formula	space group	system	experiment	theory	formation enthalpy [eV/atom]
monoclinic Ba2N2(CN2)	C2/m	-	-	r²SCAN	-0.8
VCo3B6	Amm2	-	-	r²SCAN	-0.3
tetragonal NdTc2Si2 (neodymium technetium silicide)	I4/mmm	-	-	r²SCAN	-0.6
orthorhombic rubidium difluorophosphate	Pnma	-	-	r²SCAN	-2.7
rhombohedral Ni3TlSnS2 (nickel thallium tin sulfide)	R-3m	-	-	r²SCAN	-0.3
trigonal manganese perrhenate	P-3m1	-	-	r2SCAN+U	-2.0
hexagonal strontium difluoride	P-62m	-	SrF2 (Fm-3m): formation enthalpy = -1218 kJ/mol (298 K)	r2SCAN0	-4.3
low-temperature monoclinic barium bismuth oxide	P21/c	-	-	r²SCAN	-2.0
B2 YIn	Pm-3m	-	-	r²SCAN	-0.6
hexagonal In2AlN3 (indium aluminum nitride)	P63mc	-	-	r²SCAN	-0.5
hexagonal Lu-Tl compound Lu5Tl3	P63/mcm	-	-	r²SCAN	-0.4
tetragonal Mn2Rh2B (manganese rhodium boride)	P4/mmm	-	-	r²SCAN	-0.1
tetragonal Li2MnFeO4 (lithium manganese iron oxide)	P-421m	-	-	r2SCAN+U	-2.0
hexagonal W-Mn-Al compound WMnAl4	P6422	-	-	r²SCAN	-0.1
cubic UMoTcSb (uranium molybdenum technetium antimonide)	F-43m	-	-	PBE	0.1
SrRh2As2	P21/c	-	-	r²SCAN	-0.9
A15 Ta3Sb	-	-	-	PBE	-0.1
MoF3	R32	-	-	r2SCAN+U	-2.7
tetragonal DyNi2Si2 (dysprosium nickel silicide)	I4/mmm	-	-	PBE	-0.9
trigonal RbBe2F5 (rubidium beryllium fluoride)	P321	-	-	r2SCAN+rVV10	-3.5
orthorhombic Sc-Rh-Zn compound ScRh3Zn4	Cmcm	-	-	r²SCAN	-0.5
hexagonal Zr-Co-In compound Zr6CoIn2	P-62m	-	-	r²SCAN	-0.3
tetragonal Nb-Ru-Pd compound NbRuPd2	P4/mmm	-	-	r²SCAN	-0.3
monoclinic strontium triarsenide	C2/m	-	-	r2SCAN+rVV10	-0.7
trigonal Cs2AuH2 (cesium gold hydride)	P-3m1	-	-	rev-vdW-DF2	-0.2
monoclinic (C3N3Cl3)(Cl2)2	Cm	-	-	PBE+D3	-0.1
hexagonal Sc2Tc3Si (scandium technetium silicide)	P63/mmc	-	-	r²SCAN	-0.5
Ti6PdSb	P63/mmc	-	-	r²SCAN	-0.3
CaLaCuSe2S	Cmcm	-	-	r2SCAN+rVV10	-1.9
tetragonal yttrium chromate(VI)	P-4	NSP calculation	-	r2SCAN+U	-2.3
cubic Zr-Mn-Ni compound ZrMnNi2	Fm-3m	-	-	r²SCAN	-0.3
orthorhombic K3LiO2 (potassium lithium oxide)	Ibam	-	-	HSE06	-1.0